* selenium (Cmme), under 1.5 GPa pressure: HSE06+D3(BJ) calculated bandgap 0.71 eV [expt.: Se (grey selenium) at ambient pressure: band gap = 1.8 eV (300 K)]
* AlSc3Zn2O8 (R-3m): r2SCAN calculated bandgap 3.87 eV